First-principles data

DFT (PBEsol) gives a single Cu adatom on Cu(100) with Sn in a quarter of its top layer (remark: the same calculation in r2SCAN+rVV10 missed its lab check on metal adatoms; the adatom is partly embedded, or the surface buckles under it; the added element's arrangement is assumed) an adsorption energy from the free atom (negative if bound) of -3.111 eV.
r²SCAN+rVV10 gives a single Cu adatom on one layer of pseudomorphic Ag on Ru(0001) (remark: this method missed its lab check on metal adatoms; the added element's arrangement is assumed) an adsorption energy from the free atom (negative if bound) of -2.833 eV.
r²SCAN+rVV10 predicts that a single Cu adatom on the W(110) surface whose outermost layer is one-quarter In (remark: this method missed its lab check on metal adatoms; the added element's arrangement is assumed) has an adsorption energy from the free atom (negative if bound) of -3.798 eV.
r²SCAN+rVV10 gives a single Cu adatom on the Mo(110) surface whose outermost layer is one-quarter Pb (remark: this method missed its lab check on metal adatoms; the added element's arrangement is assumed) an adsorption energy from the free atom (negative if bound) of -3.448 eV.